4H-SiC in P63mc, Cu on C's site, 4H polytype, quasi-cubic (k) C site, neutral, 3 unpaired electrons, 1e20 defects/cm³, averaged over directions by HSE06 (partly with r2SCAN force constants) + T-matrix and Boltzmann transport (remark: the same calculation in r2SCAN missed its lab check; leaves out scattering by the defect's spin or reorientation; from a small supercell, whose images affect the defect strongly) => κ_L reduction at 300 K 63 %, defect-induced thermal resistivity at 300 K 3.6 m K/kW